Crystal & Space group & Functional & Result \\
\hline
Ga4NbO8 & C2/m & hybrid DFT (HSE06) & calculated minimum direct band gap 1.79 eV \\
Cs2S2 & Immm & GW (G0W0@r²SCAN) & calculated minimum direct band gap 4.15 eV; Z(VBM) 0.78; Z(CBM) 0.83; bandgap calculated with spin–orbit coupling (SOC) 3.93 eV; calculated smallest same-k valence-to-conduction gap with SOC 4.15 eV \\
C20H14CuN10O14S4 & P-1 & hybrid DFT (HSE06) & calculated minimum direct band gap 2.68 eV \\
Pb2SICl & P3m1 & hybrid DFT (HSE06) & calculated minimum direct band gap 2.71 eV; bandgap calculated with spin–orbit coupling (SOC) 1.71 eV; calculated smallest same-k valence-to-conduction gap with SOC 2.01 eV \\
Sn3(AsO4)F3 & R3 & DFT (r2SCAN) & calculated minimum direct band gap 4.07 eV; bandgap calculated with spin–orbit coupling (SOC) 3.98 eV \\
SrMnCl6 & C2/c & hybrid DFT (HSE06) & calculated minimum direct band gap 1.94 eV \\
CaPa2S6 & P-31m & hybrid DFT (HSE06) & calculated minimum direct band gap 2.87 eV; bandgap calculated with spin–orbit coupling (SOC) 2.65 eV; calculated smallest same-k valence-to-conduction gap with SOC 2.68 eV \\
Cs2VO(P2O7) & Pnma & r²SCAN+U & calculated minimum direct band gap 2.69 eV \\